First-principles data

r2SCAN+rVV10 run on Sb_3 on hydroxylated m-HfO2(-111) (2.3 terminal and 2.3 bridging OH groups per nm²), most stable of the structures adsorbed flat finished: shortest Sb-Sb distance within the cluster = 2.75 Å, shortest distance to a surface O atom = 2.17 Å, net Bader charge on the cluster = 0.11 e, net Hirshfeld spin moment on the cluster = 0.8 μB, adhesion energy against the free cluster frozen in this shape (positive if bound) = 1.43 eV
r2SCAN+rVV10 run on a 2-atom Sb cluster on Ag(111), lowest flat-lying form finished: shortest Sb-Sb distance within the cluster = 2.84 Å, shortest distance to a surface Ag atom = 2.75 Å, net Bader charge on the cluster = 0.08 e, net Hirshfeld spin moment on the cluster = 0.0 μB, adhesion energy against the free cluster frozen in this shape (positive if bound) = 3.58 eV